r²SCAN run on amorphous In-Ga oxide (In:Ga = 1:2), O atom (neighbours Ga at 1.86 Å (which has 4 O), Ga at 1.98 Å (4 O), In at 2.14 Å (6 O); 3.08 Å from the defect) at an O vacancy holding one H (charge 0; as H on metal; the missing O was bonded to 1 In and 2 Ga; nearest metals Ga at 1.7 Å, Ga at 1.9 Å, Ga at 3.0 Å, Ga at 3.2 Å and In at 3.3 Å) (remark: not checked against measurements; a learned potential made the glass; it may ionize in a larger cell; this form is never the stable one in HSE06) finished: Fermi contact coupling A_iso of ¹⁷O = -86.0 MHz, smallest-magnitude principal value of the ¹⁷O hyperfine tensor = -72.0 MHz, ¹⁷O hyperfine tensor eigenvalue of second-largest magnitude = -72.0 MHz, largest-magnitude principal value of the ¹⁷O hyperfine tensor = -114 MHz
r²SCAN run on amorphous In-Ga-Zn-O (In:Ga:Zn = 5:1:6), O atom (neighbours Zn at 1.96 Å (which has 4 O), Zn at 1.96 Å (4 O), Zn at 1.98 Å (3 O), In at 2.16 Å (6 O); 3.08 Å from the defect) at an O vacancy with one H 4.0 Å away (charge 0; as H on metal; the missing O was bonded to 4 Zn; the metals nearest to the vacant site are Zn at 1.7 Å, Zn at 1.9 Å, Zn at 2.0 Å, In at 2.5 Å and Zn at 3.2 Å) (remark: not checked against measurements; a learned potential made the glass; it may ionize in a larger cell; this form is never the stable one in HSE06) finished: Fermi contact coupling A_iso of ¹⁷O = -36.1 MHz, smallest-magnitude principal value of the ¹⁷O hyperfine tensor = -28.6 MHz, ¹⁷O hyperfine tensor eigenvalue of second-largest magnitude = -28.9 MHz, largest-magnitude principal value of the ¹⁷O hyperfine tensor = -50.9 MHz
HSE06 on r2SCAN geometries run on low-density a-InGaZnO4 model with ρ = 5.24 g·cm⁻³, O atom (neighbours Zn at 1.90 Å (which has 4 O), In at 2.03 Å (5 O), In at 2.12 Å (3 O); 3.9 Å from the defect) at an O vacancy holding one H (charge 0; as H on metal; the missing O was bonded to 2 Ga and 1 Zn; nearest metals Ga at 1.8 Å, Ga at 1.8 Å, In at 3.0 Å, Zn at 3.1 Å and Zn at 4.0 Å) (remark: not checked against measurements; a learned potential made the glass; this form is never the stable one in HSE06) finished: Fermi contact coupling A_iso of ¹⁷O = -60.5 MHz, smallest-magnitude principal value of the ¹⁷O hyperfine tensor = -48.9 MHz, ¹⁷O hyperfine tensor eigenvalue of second-largest magnitude = -49.6 MHz, largest-magnitude principal value of the ¹⁷O hyperfine tensor = -83.1 MHz
HSE06 on r2SCAN geometries run on amorphous ternary oxide containing indium and zinc in a mole ratio of 1 to 2, O atom (neighbours Zn at 1.90 Å (which has 2 O), Zn at 2.00 Å (4 O), Zn at 2.07 Å (4 O), In at 2.12 Å (5 O); 2.78 Å from the defect) at an O vacancy holding one H (charge 0; as H on metal; the missing O was bonded to 1 In and 3 Zn; nearest metals Zn at 2.0 Å, Zn at 2.3 Å, Zn at 2.3 Å, In at 2.4 Å and Zn at 2.7 Å) (remark: not checked against measurements; a learned potential made the glass; it may ionize in a larger cell; this form is never the stable one in HSE06) finished: Fermi contact coupling A_iso of ¹⁷O = -77.0 MHz, smallest-magnitude principal value of the ¹⁷O hyperfine tensor = -62.0 MHz, ¹⁷O hyperfine tensor eigenvalue of second-largest magnitude = -63.0 MHz, largest-magnitude principal value of the ¹⁷O hyperfine tensor = -105 MHz
LAK on r2SCAN geometries run on amorphous In-Ga-Zn-O (In:Ga:Zn = 4:2:3), O atom (neighbours Ga at 1.84 Å (which has 4 O), Zn at 1.97 Å (4 O), In at 2.19 Å (5 O); 3.22 Å from the defect) at an O vacancy holding one H (charge 0; as H on metal; the missing O was bonded to 2 In and 2 Zn; nearest metals In at 1.9 Å, Zn at 2.2 Å, In at 2.3 Å, Zn at 2.3 Å and In at 3.3 Å) (remark: not checked against measurements; a learned potential made the glass; this form is never the stable one in HSE06) finished: Fermi contact coupling A_iso of ¹⁷O = -84.0 MHz, smallest-magnitude principal value of the ¹⁷O hyperfine tensor = -70.0 MHz, ¹⁷O hyperfine tensor eigenvalue of second-largest magnitude = -71.0 MHz, largest-magnitude principal value of the ¹⁷O hyperfine tensor = -111 MHz
HSE06 on r2SCAN geometries run on amorphous In-Ga-Zn-O (In:Ga:Zn = 1:3:6), O atom (neighbours Ga at 1.91 Å (which has 3 O), Zn at 1.93 Å (4 O), Zn at 2.00 Å (4 O), Zn at 2.00 Å (4 O); 3.81 Å from the defect) at an O vacancy holding one H (charge 0; as H on metal; the missing O was bonded to 1 In, 1 Ga and 1 Zn; nearest metals Ga at 2.1 Å, Zn at 2.2 Å, In at 2.2 Å, Zn at 3.3 Å and Zn at 3.5 Å) (remark: not checked against measurements; a learned potential made the glass; it may ionize in a larger cell; this form is never the stable one in HSE06) finished: Fermi contact coupling A_iso of ¹⁷O = -80.6 MHz, smallest-magnitude principal value of the ¹⁷O hyperfine tensor = -70.7 MHz, ¹⁷O hyperfine tensor eigenvalue of second-largest magnitude = -71.1 MHz, largest-magnitude principal value of the ¹⁷O hyperfine tensor = -99.9 MHz